DFT results

formula, symmetry, system, method, remark, result
"hydroxylated bixbyite In2O3(111), with 3.4 bridging OH per nm²", -, "surface In atom (bonded to 5 O; 1.4 Å below the adsorbate-free surface's top heavy atom) beside reacted HCl (split into Cl (on In) and H (on O)), coverage 0.56 per nm²", r2SCAN ΔSCF on r2SCAN+rVV10 geometries, "its lab check passed, but had no case like this; its calibration, in a metal, may not carry over; other products may be lower", "core-level In 3d5/2 binding energy (from the vacuum level of the adsorbate-free surface, calibrated to one measured line) 448.60 eV"
H₂O on Cl-precovered Mo(321) (7.2 Cl/nm²), -, slab cell with a surface area of 1.11 nm², RPBE//rev-vdW-DF2, the same calculation in rev-vdW-DF2 missed its lab check on clean surfaces, adsorption energy (negative if bound) -0.08 eV; change in adsorption energy from the clean surface (positive if weaker) 0.39 eV
monoclinic hafnium oxide, P2₁/c, "(In_Hf + Cuᵢ) complex, charge +1, spin 1/2, about C1 symmetry, nucleus: O with 1 Cu at 1.91 Å, 2 Hf at 2.09 to 2.18 Å and 1 In at 2.24 Å, 1.91 Å from the atom with the most spin", HSE06, -, net p spin on the atom (in its PAW sphere) 0.071 electrons
normal spinel magnesium aluminate, -, Ni_Al, HSE06, this method missed its lab check on levels, zero phonon line (electron capture at charge 0) 4.59 eV; relaxation energy (electron capture at charge 0) 1.47 eV; mean phonon energy (electron capture at charge 0) 81 meV; lower bound on the Huang Rhys factor (electron capture at charge 0) 18.2; classical barrier to nonradiative capture (electron capture at charge 0) 1.65 eV; emission peak if radiative (electron capture at charge 0) 3.12 eV
clean C54 TiSi₂(001) surface, -, "surface Ti atom (bonded to 8 Si, and to C of the adsorbate; 0.1 Å below the adsorbate-free surface's top heavy atom; one of 2 alike) beside reacted CF2 (split into CF (on Si and Ti) and F (on Ti)), coverage 0.64 × 10¹⁴ cm⁻²", r2SCAN ΔSCF on r2SCAN+rVV10 geometries, "its lab check passed, but had no case like this; the thin slab distorts; the surface is metastable, as it has a lower form; its calibration, in a metal, may not carry over; other products may be lower", "core-level Ti 2p3/2 binding energy (from the Fermi level, calibrated to one measured line) 453.78 eV"
GaAl₃P₄, P4̄3m, "Wᵢ, chemically ordered alloy", DD-RSH-CAM, a lower state may be missing; this method missed its lab check on levels, zero phonon line (hole capture at charge 0) 1.38 eV; relaxation energy (hole capture at charge 0) 0.15 eV; mean phonon energy (hole capture at charge 0) 45 meV; lower bound on the Huang Rhys factor (hole capture at charge 0) 3.3; classical barrier to nonradiative capture (hole capture at charge 0) 2.51 eV; emission peak if radiative (hole capture at charge 0) 1.23 eV
amorphous Ga-Zn oxide (Ga:Zn = 1:1), -, "Zn atom (neighbours O at 1.92, 2.02 and 2.19 Å; nearest metal Zn at 2.78 Å; 2.73 Å from the defect) with the most spin in its sphere at an O vacancy holding one H (charge 0; as H on metal; the missing O was bonded to 1 Ga and 3 Zn; nearest metals Zn at 1.7 Å, Zn at 2.0 Å, Ga at 2.2 Å, Zn at 2.7 Å and Zn at 3.0 Å)", LAK on r2SCAN geometries, not checked against measurements; a learned potential made the glass; it may ionize in a larger cell; the isotropic part lacks core polarization; this form is never the stable one in HSE06, isotropic ⁶⁷Zn hyperfine coupling 388 MHz; principal ⁶⁷Zn hyperfine value (smallest in size) 377 MHz; principal ⁶⁷Zn hyperfine value (middle in size) 380 MHz; principal ⁶⁷Zn hyperfine value (largest in size) 408 MHz
amorphous oxide with a metal composition of In:Ga:Zn = 5:1:6, -, "In atom (bonded to 5 O; 2.23 Å from the defect) at an O vacancy holding two H (charge +2; as one H on metal and a hydroxyl; the missing O was bonded to 1 In and 2 Zn; nearest metals Zn at 1.9 Å, Zn at 2.0 Å, In at 2.2 Å, Zn at 2.7 Å and Zn at 3.1 Å)", LAK on r2SCAN geometries, "such values missed their lab check, which had only other elements; a learned potential made the glass", quadrupole coupling C_Q of ¹¹⁵In -316 MHz